First-principles data

crystal & case & method & remark & E$_B$(Hf 4f7/2) (adsorbate-free surface E$_{vac}$ = 0, calibrated to one experimental line) [eV] \\
\hline
amorphous HfO$_2$ bearing 6.7 OH groups per square nanometer & surface Hf atom (bonded to 6 O, and to N of the adsorbate; 3.2 Å below the adsorbate-free surface's top heavy atom) beside intact adsorbed pyridine, adsorbate coverage of 0.84 per nm² & r²SCAN ΔSCF on r²SCAN+rVV10 geometries & its lab check passed, but had no case like this; one small patch, and a learned potential made the glass; its calibration, in a metal, may not carry over; less sure for a transition metal in a compound & 20.78 \\